{"formula": "AlInB2N4", "sg": "#6", "case": "neutral aluminum on the indium site (Al_In), 32 atoms per supercell, pure elements as reference", "xc": "DFT-PBEsol", "defect formation energy [eV]": -3.79}
{"formula": "Be3Nb", "sg": "R-3m", "case": "neutral Nb vacancy (16-fold site), 48-atom cell, Nb-rich", "xc": "DFT-PBEsol", "defect formation energy [eV]": 3.76}
{"formula": "MnCo2Ge", "sg": "P4/mmm", "case": "neutral Mn vacancy, 32-atom cell, from the pure elements", "xc": "MACE-MPA-0 (machine-learned potential)", "defect formation energy [eV]": 1.61}
{"formula": "Cu5Pt", "sg": "#8", "case": "neutral copper vacancy (V_Cu) (site 4 of 5), 36-atom supercell, Cu-rich conditions", "xc": "DFT (r2SCAN)", "defect formation energy [eV]": 1.24}
{"formula": "Pd3Sr3Si", "sg": "#2", "case": "neutral strontium vacancy (V_Sr) (next to 5 Pd and 3 Si), 28 atoms per supercell, pure elements as reference", "xc": "DFT (r2SCAN)", "defect formation energy [eV]": 2.19}
{"formula": "SnIn5Sr3Ba2", "sg": "#187", "case": "neutral indium on the strontium site (In_Sr) (5-fold site), 33 atoms per supercell, pure elements as reference", "xc": "DFT (r2SCAN)", "defect formation energy [eV]": 1.47}
{"formula": "TiIrGe", "sg": "P-62c", "case": "neutral Ge-on-Ir antisite (10-fold site), 36-atom cell, from the pure elements", "xc": "DFT-PBEsol", "defect formation energy [eV]": 1.56}
{"formula": "Lu2GeSiO7", "sg": "#8", "case": "neutral oxygen vacancy (V_O) (site 2 of 5), 33 atoms per supercell, pure elements as reference", "xc": "MACE-MPA-0 (machine-learned potential)", "defect formation energy [eV]": 6.00}
{"formula": "Rh5Sr2Ge4", "sg": "#69", "case": "neutral germanium vacancy (V_Ge), 33 atoms per supercell, pure elements as reference", "xc": "hybrid DFT (HSE06)", "remark": "doubtful: it includes the strain energy of another functional's geometry", "defect formation energy [eV]": 2.74}
{"formula": "Ge3C2", "sg": "#119", "case": "neutral germanium vacancy (V_Ge) (site 4 of 4), 50-atom supercell, Ge-rich conditions", "xc": "DFT (r2SCAN)", "defect formation energy [eV]": -4.56}
{"formula": "In2Ga2Se3Te", "sg": "Cm", "case": "neutral Se-on-Te antisite, 48-atom cell, from the pure elements", "xc": "rVV10", "defect formation energy [eV]": -0.43}
{"formula": "AlAuSr2", "sg": "#160", "case": "neutral aluminum on the gold site (Al_Au), 52 atoms per supercell, pure elements as reference", "xc": "hybrid DFT (HSE06)", "remark": "doubtful: it includes the strain energy of another functional's geometry", "defect formation energy [eV]": 1.03}
{"formula": "GaIn2As3", "sg": "#6", "case": "neutral indium on the gallium site (In_Ga) (site 1 of 2), 24 atoms per supercell, pure elements as reference", "xc": "DFT (r2SCAN)", "defect formation energy [eV]": 0.11}
{"formula": "Al3Ga3P4As2", "sg": "#8", "case": "neutral phosphorus on the aluminum site (P_Al) (next to 1 As and 3 P), 36 atoms per supercell, pure elements as reference", "xc": "r2SCAN-L", "remark": "doubtful: it includes the strain energy of another functional's geometry", "defect formation energy [eV]": 3.22}
{"formula": "Cu7Si", "sg": "#225", "case": "neutral copper vacancy (V_Cu) (next to 10 Cu and 2 Si), 32-atom supercell, Si-rich conditions", "xc": "DFT (r2SCAN)", "defect formation energy [eV]": 0.93}
{"formula": "PtGeTe", "sg": "Pca21", "case": "neutral Pt-on-Ge antisite, 24-atom cell, from the pure elements", "xc": "hybrid DFT (HSE06)", "remark": "doubtful: it includes the strain energy of another functional's geometry", "defect formation energy [eV]": 2.37}
{"formula": "SnAgNb4C2", "sg": "#187", "case": "neutral silver vacancy (V_Ag), 32 atoms per supercell, pure elements as reference", "xc": "MACE-MPA-0 (machine-learned potential)", "defect formation energy [eV]": 1.19}
{"formula": "BiSn2Pt9", "sg": "#123", "case": "neutral tin on the platinum site (Sn_Pt) (site 3 of 4), 24 atoms per supercell, pure elements as reference", "xc": "PET-OMat-S (machine-learned potential)", "defect formation energy [eV]": 1.49}
{"formula": "MnHgF6", "sg": "#148", "case": "neutral hydrogen at an interstitial site (H_i), 32 atoms per supercell, pure elements as reference", "xc": "r2SCAN+rVV10", "defect formation energy [eV]": -0.57}
{"formula": "Fe3Mg2P", "sg": "#166", "case": "neutral magnesium on the iron site (Mg_Fe), 24 atoms per supercell, pure elements as reference", "xc": "MACE-MPA-0 (machine-learned potential)", "remark": "not the ground state", "defect formation energy [eV]": 0.90}
{"formula": "Ga3In4PAs6", "sg": "#1", "case": "neutral indium vacancy (V_In) (site 1 of 4), 28 atoms per supercell, pure elements as reference", "xc": "DFT (r2SCAN)", "defect formation energy [eV]": 4.08}
{"formula": "Sn2ZnMg3O8", "sg": "#44", "case": "neutral magnesium interstitial (Mg_i), 28 atoms per supercell, pure elements as reference", "xc": "DFT-PBEsol", "defect formation energy [eV]": 1.54}
{"formula": "Al2Pt7Ca3", "sg": "#12", "case": "neutral calcium vacancy (V_Ca) (16-fold site), 36 atoms per supercell, pure elements as reference", "xc": "AM05", "remark": "doubtful: it includes the strain energy of another functional's geometry", "defect formation energy [eV]": 2.73}
{"formula": "ordered Ge0.6875Si0.3125", "sg": "#156", "case": "neutral germanium vacancy (V_Ge) (site 11 of 11), 48-atom supercell, Si-rich conditions", "xc": "optB86b-vdW", "remark": "doubtful: it includes the strain energy of another functional's geometry", "defect formation energy [eV]": 1.53}
{"formula": "Zn8Ag4La", "sg": "#12", "case": "neutral zinc vacancy (V_Zn) (site 4 of 4), 26 atoms per supercell, pure elements as reference", "xc": "BEEF-vdW", "remark": "doubtful: it includes the strain energy of another functional's geometry", "defect formation energy [eV]": 0.07}
{"formula": "Rb2PdF2Cl2", "sg": "Cmmm", "case": "neutral Cl interstitial, 28-atom cell, from the pure elements", "xc": "MACE-MPA-0 (machine-learned potential)", "defect formation energy [eV]": 0.00}
{"formula": "InOsCa2O6", "sg": "#14", "case": "neutral oxygen vacancy (V_O) (next to 1 Os), 40 atoms per supercell, pure elements as reference", "xc": "DFT-PBEsol", "remark": "not the ground state", "defect formation energy [eV]": 4.33}
{"formula": "Al2ZnNi5", "sg": "#65", "case": "neutral zinc vacancy (V_Zn), 32 atoms per supercell, pure elements as reference", "xc": "r2SCAN+rVV10", "defect formation energy [eV]": 2.27}
{"formula": "AlIn3Sc4N8", "sg": "#6", "case": "neutral nitrogen vacancy (V_N) (next to 2 Al, 3 In and 1 Sc), 32 atoms per supercell, pure elements as reference", "xc": "MACE-MPA-0 (machine-learned potential)", "defect formation energy [eV]": 1.59}
{"formula": "AuPd2", "sg": "#139", "case": "neutral boron at an interstitial site (B_i), 27-atom supercell, Pd-rich conditions", "xc": "DFT (r2SCAN)", "remark": "doubtful", "defect formation energy [eV]": -0.90}
{"formula": "InPd14Sb", "sg": "#123", "case": "neutral palladium vacancy (V_Pd) (site 2 of 5), 32 atoms per supercell, pure elements as reference", "xc": "PET-OMAD-S (machine-learned potential)", "defect formation energy [eV]": 1.34}
{"formula": "TaHf3Se8", "sg": "#164", "case": "neutral tantalum interstitial (Ta_i), 36 atoms per supercell, pure elements as reference", "xc": "r2SCAN+rVV10", "remark": "doubtful: it includes the strain energy of another functional's geometry", "defect formation energy [eV]": 1.26}